Simulation summary

At the r²SCAN+rVV10 level, one indium atom on an unsupported 1T-PtS2 monolayer with two sulfur vacancies, one on each side, at the closest possible distance (adsorbed state, relaxed) (remark: this method missed its lab check) shows an out-of-plane distance from the center plane of the sheet of 2.49 angstrom.

According to r²SCAN+rVV10, lone Pb atom on a substrate-free pristine 1T-HfS2 single layer (at the top of the penetration barrier) has an out-of-plane distance from the center plane of the sheet of 1.22 angstrom, a Bader charge on the Pb atom of 0.35 e, a Hirshfeld magnetic moment of Pb of 0.00 μB, a N↑ − N↓ of 0 μB, a shortest Pb–S interatomic distance of 2.60 angstrom and a shortest Pb–Hf interatomic distance of 2.81 angstrom.

According to r²SCAN+rVV10, single Hf atom on unsupported graphene with a six-carbon hole (one ring) functionalized with H, one per rim atom on all 6 rim atoms (adsorbed state, relaxed) (remark: this method missed its lab check) has an out-of-plane distance from the center plane of the sheet of 1.74 angstrom.

At the rev-vdW-DF2 level, single Sb atom on free-standing ML 1H-TaS2 with one empty S column (adsorbed state, relaxed) (remark: the same calculation in r2SCAN+rVV10 missed its lab check) shows an out-of-plane distance from the center plane of the sheet of 2.35 angstrom.

At the r²SCAN+rVV10 level, one nickel atom on free-standing graphene with a double vacancy whose 4 edge atoms are replaced by oxygen (at its most stable site) shows an out-of-plane distance from the center plane of the sheet of 0.31 angstrom, a Bader charge on the Ni atom of 0.81 e, a Hirshfeld magnetic moment of Ni of 1.06 μB, a N↑ − N↓ of 1.98 μB, a shortest Ni–C interatomic distance of 1.83 angstrom and a shortest Ni–O interatomic distance of 1.94 angstrom.

At the r²SCAN+rVV10 level, single Pb atom on freestanding pristine monolayer GaS (at the top of the penetration barrier) shows an out-of-plane distance from the center plane of the sheet of 0.28 angstrom, a Bader charge on the Pb atom of 0.43 e, a Hirshfeld magnetic moment of Pb of 0.00 μB, a N↑ − N↓ of 0 μB, a shortest Pb–S interatomic distance of 2.67 angstrom and a shortest Pb–Ga interatomic distance of 2.73 angstrom.

At the r²SCAN+rVV10 level, Rh on free-standing pristine 1L 1H-MoS2 under +6% biaxial strain (tensile) (at the top of the penetration barrier) shows an out-of-plane distance from the center plane of the sheet of 0.77 angstrom, a Bader charge on the Rh atom of 0.14 e, a Hirshfeld magnetic moment of Rh of 0.06 μB, a N↑ − N↓ of 1 μB, a shortest Rh–S interatomic distance of 2.29 angstrom and a shortest Rh–Mo interatomic distance of 2.50 angstrom.

At the r²SCAN+rVV10 level, one Zn atom on free-standing pristine monolayer 1H-WS2 (at the transition state for passing through) shows an out-of-plane distance from the center plane of the sheet of 0.43 angstrom, a Bader charge on the Zn atom of 0.57 e, a Hirshfeld magnetic moment of Zn of 0.00 μB, a N↑ − N↓ of 0 μB, a shortest Zn–S interatomic distance of 2.17 angstrom and a shortest Zn–W interatomic distance of 2.42 angstrom.

According to r²SCAN+rVV10, one Na atom on free-standing monolayer 1H-MoS2 with a vacancy of one Mo and all its six S neighbours (at the transition state for passing through) has an out-of-plane distance from the center plane of the sheet of 0.00 angstrom, a Bader charge on the Na atom of 0.76 e, a Hirshfeld magnetic moment of Na of 0.12 μB, a N↑ − N↓ of 5 μB, a shortest Na–Mo interatomic distance of 3.14 angstrom and an E_def(sheet) of 0.05 eV.

According to r²SCAN+rVV10, lone K atom on a one-layer-thick, defect-free h-BN membrane without a substrate (adsorbed state, relaxed) (remark: this method missed its lab check) has an out-of-plane distance from the center plane of the sheet of 3.25 angstrom.

At the r²SCAN+rVV10 level, one Mo adatom on unsupported graphene with a divacancy whose 4 edge carbons are replaced in alternation by N and O (adsorbed state, relaxed) (remark: this method missed its lab check) shows an out-of-plane distance from the center plane of the sheet of 0.64 angstrom.

At the rev-vdW-DF2 level, single Sc atom on free-standing ML 1H-TaS2 with one empty S column (adsorbed state, relaxed) (remark: the same calculation in r2SCAN+rVV10 missed its lab check) shows an out-of-plane distance from the center plane of the sheet of 2.33 angstrom.

At the r²SCAN+rVV10 level, single Ru atom on freestanding pristine graphene (at the top of the penetration barrier) shows an out-of-plane distance from the center plane of the sheet of 0.01 angstrom, a Bader charge on the Ru atom of 0.89 e, a Hirshfeld magnetic moment of Ru of 0.60 μB, a N↑ − N↓ of 2 μB, a shortest Ru–C interatomic distance of 1.92 angstrom and an E_def(sheet) of 13.89 eV.

At the r²SCAN+rVV10 level, single Pt atom on freestanding pristine graphene (at the top of the penetration barrier) shows an out-of-plane distance from the center plane of the sheet of 0.77 angstrom, a Bader charge on the Pt atom of 0.43 e, a shortest Pt–C interatomic distance of 1.91 angstrom and an E_def(sheet) of 14.46 eV.

At the r²SCAN+rVV10 level, one cobalt atom on a suspended hexagonal BN single layer with one boron monovacancy (adsorbed state, relaxed) (remark: this method missed its lab check) shows an out-of-plane distance from the center plane of the sheet of 0.98 angstrom.

At the r²SCAN+rVV10 level, one Mn atom on suspended single-layer h-BN with a double vacancy (at the top of the penetration barrier) shows an out-of-plane distance from the center plane of the sheet of 0.00 angstrom, a Bader charge on the Mn atom of 1.19 e, a Hirshfeld magnetic moment of Mn of 4.09 μB, a N↑ − N↓ of 5 μB, a shortest Mn–N interatomic distance of 1.86 angstrom and a shortest Mn–B interatomic distance of 2.15 angstrom.